Computed values

Compound; Space group; System; Functional; Remark; Result
amorphous In-Ga-Zn oxide (In:Ga:Zn = 2:3:1); -; "O atom (bonded to 3 In and 1 Zn; 2.58 Å from the defect) at an O vacancy (charge +2; the missing O was bonded to 2 In, 1 Ga and 1 Zn; nearest metals In at 2.3 Å, In at 2.6 Å, Zn at 2.7 Å, Ga at 2.7 Å and In at 3.4 Å)"; LAK on r²SCAN geometries; "such values missed their lab check; a learned potential made the glass"; electric quadrupole coupling constant C_Q of the O-17 nucleus -1.64 MHz
In-Ga-Zn oxide (amorphous, 2:1:1 metal atomic ratio); -; metal atom (of those within 4 Å) whose 1s level changes most at an O vacancy (charge +2); HSE06 ΔSCF on r²SCAN geometries; "not checked against measurements; a learned potential made the glass; without the cell's charged background, about 0.2 eV higher per unit of positive charge; some sites include a lasting rearrangement of the glass"; "avg. ΔBE(In 3d) (17 In sites, vs. mean In BE of the defect-free film) 0.45 eV; lowest In 3d chemical shift from the mean indium binding energy in the defect-free film (17 sites where the atom is indium) -0.80 eV; In 3d core-level shift (CLS) from the mean In 3d BE of the defect-free film, maximum across the 17 sites that are In 0.92 eV; In 3d ⟨ΔEb⟩ over the 9 sites with bonds to 5 O (zero at the mean In binding energy of the film without defects) 0.43 eV"
wurtzite GaN; -; P atom occupying a N lattice site paired with a S atom occupying a N lattice site (PN–SN), defect charge of +1; r²SCAN; -; "net Bader charge of one gallium atom located 1.5 Å from the centre of the defect 1.35 e; mean QTAIM charge q(Ga) of 2 atoms 2.7 Å from the centre of the defect 1.46 e; mean QTAIM charge q(Ga) of 2 atoms 2.8 Å from the centre of the defect 1.56 e; net Bader charge of one nitrogen atom located 2.9 Å from the centre of the defect -1.60 e; mean QTAIM charge q(N) of 3 atoms 3.6 Å from the centre of the defect -1.60 e; q_Bader(Ga) for one atom at 3.7 Å from the defect center (3rd highest in value of 3 site types there) 1.44 e"
Ruddlesden-Popper-type Ca₄Ti₃O₁₀; -; (001) film at +2% biaxial strain, space group Pc, the ideal Ruddlesden-Popper cell's axes a ≤ b, single domain at 0 K and fixed strain; PBEsol; "the same calculation in r2SCAN+rVV10 missed its lab check; the Ruddlesden-Popper cell can't hold tilts that may lower it; the cell is polar, so this may be a frozen ferroelectric's response; r2SCAN+rVV10 missed a lab check of how strain shifts anatase's soft mode"; "P_ind normal to the film (E = 1 MV/cm, softer sense) 2.67 μC/cm²; energy stored per unit volume at a through-thickness field of 1 MV/cm of the softer polarity 1.34 J/cm³"
α-cristobalite SiO2(101) with 4.9 single silanols per nm²; -; band of the scissor of SiH2 bonded to N and O (one mode per cell) at the reacting site after the step O-SiMe3* + SiH2(NEt2)2 → O-SiH2(NEt2)* + SiMe3(NEt2) (earlier: SiMe3(NMe2) binds at O-H and loses NMe2 as HNMe2), 1.6 nm² cell; r²SCAN+rVV10; "such values missed their lab check in r2SCAN+rVV10; the product may have lower forms"; harmonic normal-mode frequency 971 cm-1
β-Ga₂O₃; -; Ir atom occupying a Ga lattice site (IrGa), at the Ga site with 6 O neighbors (average distance 2.00 Å), spin moment 1 μB in the +1 charge state and 0 μB in the 0 charge state; HISS + one-dimensional multiphonon theory with HSE06 coupling; "the host also self-traps holes; from an extrapolated curve; such values missed their lab check badly, and real capture can be far faster"; direct nonradiative multiphonon hole capture cross section at T = 300 K, initial charge state 0 1.4e-24 cm²
(Ca, Zr)-codoped w-GaN with Ca on 16.7% and Zr on 16.7% of cation sites; -; film orientation (0001), 0% biaxial strain, single quasi-random Ga₃₂Ca₈Zr₈N₄₈ supercell, mono-domain; r²SCAN+rVV10; -; "frozen-ion piezoelectric stress coefficient e33 -0.82 C/m2; internal-strain contribution to the piezoelectric constant e33 2.31 C/m2; clamped-ion component C33 of the elastic tensor 348 GPa"
clean α-Al₂O₃(0001) surface; -; reaction Al(OCH3)2* + CH3OH(g) → Al(OCH3)3* + H* (on O) at a top Al atom (originally bonded to 3 O), 1.37 nm² surface cell; rev-vdW-DF2//r²SCAN+rVV10; not checked against measurements; ΔE of ligand uptake -3.13 eV
single interstitial Ag atom in a-LaAlO₃; -; q = +1, midgap Fermi level, mean over the most stable site in each supercell; HSE06 on r²SCAN geometries; "not checked against measurements; a learned potential made the glass"; solution energy referenced to the isolated Ag atom -1.17 eV
4H-SiC; P6₃mc, No. 186; C-on-Si antisite defect paired with a Cl atom occupying a C lattice site (CSi–ClC), lowest-energy configuration for each charge state; DD-r²SCAN; not checked against measurements; "lowest principal elastic dipole moment at charge +1 and EF = Ev (positive sign: defect expands the lattice) -6.3 eV; intermediate principal component of the defect elastic dipole in charge state +1, Fermi energy at the valence-band maximum, positive for a defect that expands the host -1.2 eV; largest eigenvalue of the defect force-dipole tensor at charge +1, with the Fermi level at the valence band edge (positive when the defect expands the lattice) 14.3 eV"
the aqueous cleavage of the Si-O bond of SiF3-OSi(OH)3 (a cluster model of SiO2) by H3PO4; -; 2 further explicit waters, etchant at 1 mol/L, associative path; LC-ωPBE-D3(BJ)/SMD//B3LYP-D4; "this method missed its lab check; the vibrations don't confirm a saddle"; free energy of the Si–O bond-breaking transition state TS4 relative to the isolated reactants at 25 °C 40.5 kJ mol⁻¹
rocksalt MgO with 2 Ga_Mg and 2 Li_Mg per 16 f.u.; -; stress-free P4/mmm cell, most stable atomic arrangement found; r²SCAN+rVV10; not checked against measurements; calculated band gap Eg 4.86 eV
zinc-blende InP; F-43m; N on P's site next to P on In's site, charge +1, spin 1/2, about C3v symmetry, nucleus: N with 3 In at 2.21 Å, part of the defect and with the most spin; PBEsol on HSE06 geometries; this charge is never the stable one; "¹⁴N Fermi contact hyperfine constant 23.7 MHz; ¹⁴N anisotropic hyperfine constant b (A∥ = a + 2b) 28.5 MHz; ¹⁴N nuclear quadrupole coupling constant 1.24 MHz; site spin magnetisation (Voronoi-cell integration) 0.664 electrons"
ZB GaAs; -; W atom occupying a Ga lattice site (WGa), charge 0, spin 1/2, about D2d symmetry, nucleus: W with 4 As at 2.45 Å, part of the defect and with the most spin; PBEsol on HSE06 geometries; the ground state is unsure; site spin magnetisation (Voronoi-cell integration) 0.712 electrons
zincite (ZnO); -; S atom occupying an O lattice site paired with a missing O atom (SO–VO), ground-state configuration along the migration path; PBEsol; "a rival form or path lies close; not checked against measurements"; "trace of the relaxation volume tensor for q = +2, EF at the VBM 25.3 Å³; relaxation volume of the defect with charge +2, electron chemical potential at the CBM 28.5 Å³"
the reaction CHCCHO* → CHCCH* + O* on Rh(100); -; -; harmonic transition-state theory on optB88-vdW//rev-vdW-DF2; the same calculation in rev-vdW-DF2 missed its lab check on barriers; "log10(k1/s⁻¹), forward step, T = 200 °C 1.7; log10(k1/s⁻¹), forward step, T = 300 °C 3.7; log10(k1/s⁻¹), forward step, T = 400 °C 5.1; log₁₀(k_−1/s⁻¹), reverse step, per site with θ = 1 for each reacting adsorbate, T = 300 °C 4.1; log10 of the reactive sticking probability at 300 °C 0.0"
CH₃CH₂I coadsorbed with EtCp on Mo(110) (EtCp preadsorbed at 2.3 nm⁻²); -; surface cell area 1.75 nm²; RPBE//rev-vdW-DF2; "the same calculation in rev-vdW-DF2 missed its lab check on clean surfaces; the clean surface's cell may differ in width"; shift in adsorption energy vs. the clean surface (positive if weaker) 1.10 eV
polar o-phase of Hf₀.₅Zr₀.₅O₂ (Pca2₁); -; film orientation (011), biaxial strain +3%, one Hf₁₆Zr₁₆O₆₄ SQS, switching path: uniform, via Pbcm, oxygen through the cation planes; PBEsol; not checked against measurements; "ΔEsw (switching barrier) 145.1 meV per formula unit; c-axis spontaneous polarization, half the polarization change on switching 73.0 μC/cm²"
bare Cu2O(111); -; "C atom (in C11H19O2; bonded to 3 H and C; one of 6 alike) of reacted 2,2,6,6-tetramethyl-3,5-heptanedione (enol) (split into C11H19O2 (on Cu) and H (on O)), coverage 0.81 per nm²"; HSE06 ΔSCF on r²SCAN+rVV10 geometries; "not checked against measurements; another termination may be more stable; the surface is metastable, as it has a lower form; includes a rearrangement of the slab; other products may be lower"; core-level C 1s binding-energy shift (relative to C bonded to 3 H and C in gaseous Hthd, a mean over 6 such atoms) -0.59 eV
diamond cubic Si; -; substitutional Se paired with interstitial Cl (Se_Si–Clᵢ), charge 0, spin 1/2, about Cs symmetry, nucleus: Si with 4 Si at 2.36 to 2.37 Å, 5.84 Å from the atom with the most spin, mean of 2 alike; DD-PBE0 on HSE06 geometries; "probably depends on the cell's size; sensitive to the k-mesh"; site spin magnetisation (Voronoi-cell integration) 0.005 electrons
transition state for conversion of Pt(CH₃O)F₅ and CH₃OH into Pt(CH₃O)₂F₄ and HF by homogeneous vapor-phase protonolysis; -; step 2 of 2 on the triplet surface; ωB97X-D3(BJ); -; "r(Pt–F) of the scissile bond 2.41 Å; Pt–F Mayer BO (bond cleaved in the reaction) 0.21; r(H–O) of the scissile bond 3.33 Å; H–O Mayer BO (bond cleaved in the reaction) 0.00; Pt-O bond distance (bond that forms during the reaction) 2.80 Å; Pt-O MBO (bond formed on reaction) 0.11"
HBr on an initially clean (110) surface of GaSb; -; coverage 0.63 per nm², reacted: split into Br (on Ga) and H (on Sb), 1 Br-H bond opened; rev-vdW-DF2//r²SCAN+rVV10; "the same calculation in r2SCAN+rVV10 missed its lab check; other products may be lower"; reactive chemisorption energy, gas-phase reference (negative = exothermic) -0.94 eV
m-ZrO₂ (-111) slab in vacuum (P21/c, 6 cation layers); -; 1 Zr of the outermost cation layer replaced by Ba, with 1 O vacancy, per 44 Å² cell, no adsorbates; LDA on r²SCAN+rVV10 geometries; the same calculation in r2SCAN+rVV10 missed its lab check; E_seg(Ba) from mid-film, negative when favorable -2.810 eV per Ba
Si–Si bond oxidation in Si(OH)₃-SiH₂SiH₃ (Si cluster model) by aqueous HO₂⁻; -; reactants plus 3 explicit H2O, etchant conc. 1 M, multistep oxidative route; ωB97M-V/C-PCM//B3LYP-D4; this method missed its lab check; "Gibbs free energy of the reactant complex relative to the separated reactants at 25 °C -22.9 kJ mol⁻¹; activation free energy from the separated reactants to the first transition state (Si–O bond formation) at 25 °C 6.6 kJ mol⁻¹; free energy of the adduct intermediate relative to the isolated reactants at 25 °C -9.7 kJ mol⁻¹; free energy of the second transition state (Si–O bond forming, Si–Si and O–O bonds breaking, hydrogen transfer) with respect to the isolated reactants at 25 °C 12.5 kJ mol⁻¹; ΔG(separated reactants → product complex) at 25 °C -554.5 kJ mol⁻¹"